Simulation summary

[r2SCAN+rVV10] SrMg3SnN4 (010) (space group No. 8), 6.9 Å film: ionization energy = 4.12 eV
[hybrid DFT (HSE06)] TaAu5 (100) (space group No. 12), 6.0 Å film: work function = 4.30 eV